Calculated properties

wurtzite AlN with Li on 8.33% of the cation sites and V on 8.33% of the cation sites, stress-free, one quasi-random Al40Li4V4N48 cell / HSE06 hybrid DFT (remark: only r2SCAN+rVV10 found the lowest electronic state) / open-circuit longitudinal sound velocity along the c axis: 9.09 km s⁻¹